When the (001) surface of TlHoTe4 [P4/nbm] is calculated with r2SCAN+rVV10, the E_surf is 0.29 J m⁻².
We ran r2SCAN+rVV10 on the (111) surface of cubic Laves phase LaAl2 [Fd-3m] and found that its E_surf is 1.32 J m⁻².
When the (100) surface of olivine-type Mg2SiS4 is calculated with r2SCAN+rVV10, the E_surf is 0.60 J m⁻².
When the (101) surface of CuGe2As3 [Cc] is calculated with r2SCAN+rVV10, the E_surf is 0.83 J m⁻².
When the (0001) surface of Ta2W5 [R-3m] is calculated with DFT-r2SCAN, the E_surf is 3.68 J m⁻².
When the (010) surface of AgBiPtS2 [Cmc21] is calculated with DFT-r2SCAN, the E_surf is 0.41 J m⁻².
When the (1-32) surface of Ta3Ni7 [P-1] (no spin) is calculated with DFT-r2SCAN, the E_surf is 2.65 J m⁻².
We ran DFT-r2SCAN on the (01-15) surface of Zr2ZnAl3 [R-3m] and found that its E_surf is 1.93 J m⁻².
When the (010) surface of Ba3SeO6 [C2/m] is calculated with r2SCAN+rVV10, the E_surf is 0.84 J m⁻².
When the (101) surface of Ba3In2O6 [I4/mmm] is calculated with DFT-r2SCAN, the E_surf is 0.77 J m⁻².
We ran DFT-r2SCAN on the (111) surface of ThNi2Sn2 [P4/nmm] (no spin) and found that its E_surf is 1.34 J m⁻².
When the (11-20) surface of Mn2FeCr3O8 [R-3m] is calculated with r2SCAN+U, the E_surf is 1.96 J m⁻².
When the (010) surface of orthorhombic SrCuO2 is calculated with r2SCAN+U, the E_surf is 0.73 J m⁻².
We ran r2SCAN+rVV10 on the (010) surface of ZnInGeAs3 [Cm] and found that its E_surf is 0.74 J m⁻².
We ran r2SCAN+U on the (10-2) surface of Fe8(AsO4)(PO4)7 [P1] and found that its E_surf is 0.48 J m⁻².
When the (131) surface of Ca5ZnO6 [C2/m] is calculated with r2SCAN+rVV10, the E_surf is 0.90 J m⁻².
We ran r2SCAN+D4 on the (0001) surface of NbSe2 [P-6m2] and found that its E_surf is 0.15 J m⁻².
We ran DFT-r2SCAN on the (001) surface of CaFeO3 [Pnma] and found that its E_surf is 1.05 J m⁻².
When the (01-11) surface of Dy2PdZn16 [R3m] is calculated with DFT-r2SCAN, the E_surf is 1.28 J m⁻².
When the (211) surface of MnRh2O4 [Fd-3m] is calculated with r2SCAN+U (remark: may be polar), the E_surf is 1.76 J m⁻².
When the (331) surface of Hf2ReOs [Fm-3m] is calculated with DFT-r2SCAN, the E_surf is 3.03 J m⁻².
We ran DFT-r2SCAN on the (10-12) surface of Hf2CAs [P63/mmc] and found that its E_surf is 1.91 J m⁻².
We ran r2SCAN+rVV10 on the (100) surface of Hg4SiSe6 [Cc] (remark: perhaps lowered by a distortion) and found that its E_surf is 0.40 J m⁻².
When the (100) surface of Ga4SnO7 [Pmn21] is calculated with DFT-r2SCAN, the E_surf is 0.85 J m⁻².
When the (001) surface of YIn3Al8Sb12 [P1] is calculated with DFT-r2SCAN, the E_surf is 0.64 J m⁻².
We ran DFT-r2SCAN on the (116) surface of CuGa2AsS2 [I-4m2] and found that its E_surf is 0.54 J m⁻².
When the (11-2) surface of GeC6P2H18Cl4 [P21/c] is calculated with r2SCAN+rVV10, the E_surf is 0.16 J m⁻².
We ran DFT-r2SCAN on the (110) surface of Cu8Ga7BO16 [P1] (remark: may be polar) and found that its E_surf is 0.89 J m⁻².
We ran DFT-r2SCAN on the (021) surface of Zn16Se15I [Cm] and found that its E_surf is 0.31 J m⁻².
When the (211) surface of Sc3MgO [Pm-3m] is calculated with DFT-r2SCAN, the E_surf is 1.44 J m⁻².
We ran DFT-r2SCAN on the (112) surface of HfZn2Al [P4/mmm] and found that its E_surf is 1.97 J m⁻².
When the (001) surface of Sr4Ta2Nb4O13 [I4/mmm] is calculated with DFT-r2SCAN, the E_surf is 0.74 J m⁻².